Computed values

## wurtzite GaN with Ca on 4.17% of the cation sites and Ta on 2.08% of the cation sites, stress-free, one quasi-random Ga45Ca2TaN48 cell, lowest unconstrained path found for polarization reversal in 48 formula units
HSE06 on r²SCAN+rVV10 geometries results
remark: not checked against measurements
ferroelectric switching barrier: 102.6 meV per formula unit

## polar orthorhombic (Pca21) Hf₀.₅Zr₀.₅O₂ with Ta on 3.12% of the cation sites and N on 1.56% of the anion sites, stress-free, one SQS (Zr₁₆Hf₁₅TaO₆₃N), homogeneous switching, polar layers become spacers and spacers become polar
LDA results
remark: not checked against measurements; the band's highest image may be no saddle; another path to the same state is lower
ferroelectric switching barrier: 140.9 meV per formula unit

## Pca2_1 Hf₀.₅Zr₀.₅O₂:V with 12.5% V and 3.12% charge-compensating vacancies, both on the cation sublattice, zero stress, single Zr₁₄Hf₁₃V₄O₆₄ SQS, homogeneous polarization switching via Pbcm, O ions crossing the cation planes
LDA results
remark: not checked against measurements
ferroelectric switching barrier: 115.8 meV per formula unit
energy of the switched state referenced to the as-built state, dopants staying on the same sites: 0.7 meV per formula unit
Ps along c (ΔP/2): 80.4 μC cm⁻²

## lutetium-doped wurtzite AlN (16.7% of cation sites), (0001) layer under equibiaxial strain of 0%, one Al₄₀Lu₈N₄₈ special quasi-random cell, domain-wall-free polarity inversion through the h-BN-like layered structure
r²SCAN+rVV10 results
remark: not checked against measurements
ferroelectric switching barrier: 381.4 meV per formula unit
energy of the switched state referenced to the as-built state, dopants staying on the same sites: 3.0 meV per formula unit
Ps along c (ΔP/2): 121.9 μC cm⁻²

## Hf₀.₅Zr₀.₅O₂ (polar orthorhombic Pca2₁) doped with Ca on 3.12% of the cation sublattice and charge-balanced by vacancies on 1.56% of O sites, (001) film biaxially strained by +1%, one Zr₁₆Hf₁₅CaO₆₃ SQS, P reversal in 32 f.u., lowest path found, path unconstrained
HSE06 on r²SCAN+rVV10 geometries results
remark: not checked against measurements; the path passes a structure below both polar states
ferroelectric switching barrier: 19.1 meV per formula unit

## polar orthorhombic (Pca21) HfO2 with uncompensated vacancies on 3.12% of the O sites, (111) film at -2% biaxial strain, Hf32O62 cell, uniform polarization reversal with oxygen crossing the cation planes, through Pbcm
r2SCAN results
remark: not checked against measurements
ferroelectric switching barrier: 146.8 meV per formula unit
energy of the switched state referenced to the as-built state, dopants staying on the same sites: 0.0 meV per formula unit
Ps along c (ΔP/2): 66.2 μC cm⁻²

## ZrO₂ (polar orthorhombic Pca2₁) doped with Zn on 6.25% of the cation sublattice and charge-balanced by vacancies on 3.12% of O sites, zero stress, single Zr₃₀Zn₂O₆₂ SQS, homogeneous polarization switching via Pbcm, O ions crossing the cation planes
r²SCAN+rVV10 results
remark: not checked against measurements; includes an atom's hop to another site
ferroelectric switching barrier: 131.7 meV per formula unit
energy of the switched state referenced to the as-built state, dopants staying on the same sites: 24.3 meV per formula unit
Ps along c (ΔP/2): 72.0 μC cm⁻²

## Pca2_1 Hf₀.₅Zr₀.₅O₂:(Y,Sc) with 6.25% Y and 6.25% Sc on the cation sublattice and 3.12% charge-compensating V_O on the O sublattice, stress-free, one SQS (Hf₁₄Zr₁₄Y₂Sc₂O₆₂), homogeneous switching, polar layers become spacers and spacers become polar
r2SCAN results
remark: not checked against measurements; the polar phase is strongly distorted
ferroelectric switching barrier: 38.8 meV per formula unit
energy of the switched state referenced to the as-built state, dopants staying on the same sites: 33.2 meV per formula unit
Ps along c (ΔP/2): 35.9 μC cm⁻²

## scandium-doped wurtzite AlN, 16.7% of cation sites, column-ordered along the c direction, stress-free conditions, Al₄₀Sc₈N₄₈ computational cell, 48 formula units reversing polarization by the lowest-barrier unconstrained path located
PBEsol results
remark: not checked against measurements
ferroelectric switching barrier: 78.4 meV per formula unit

## Sn-substituted Pca2₁ ZrO₂, 12.5% of cation sites, zero external stress, single Zr₂₈Sn₄O₆₄ SQS cell, lowest-lying free (unconstrained) switching path found, 32-f.u. cell
HSE06 on r²SCAN+rVV10 geometries results
remark: not checked against measurements; the saddle is unconfirmed
ferroelectric switching barrier: 22.7 meV per formula unit

## polar orthorhombic (Pca21) Hf₀.₅Zr₀.₅O₂ with Al on 3.12% of the cation sites and Ta on 3.12% of the cation sites, stress-free, one SQS (Hf₁₅Zr₁₅AlTaO₆₄), homogeneous switching, polar layers become spacers and spacers become polar
LDA results
remark: not checked against measurements; another path to the same state is lower
ferroelectric switching barrier: 117.2 meV per formula unit

## Pca2₁ ZrO₂ with 6.25% Y on cation sites and compensating vacancies on 1.56% of O sites, dopants filling adjacent cation planes perpendicular to the b axis in turn, Zr₃₀Y₂O₆₃ cell at zero stress, coherent polarization reversal along the Pbcm pathway, O ions moving across the cation planes
PBEsol results
remark: not checked against measurements
ferroelectric switching barrier: 137.1 meV per formula unit
energy of the switched state referenced to the as-built state, dopants staying on the same sites: -0.1 meV per formula unit
Ps along c (ΔP/2): 66.3 μC cm⁻²